{"formula": "VNbC2", "sg": "P-6m2", "case": "at 5 GPa", "xc": "GGA-PBE", "average volume per atom [Å3/atom]": 10.3}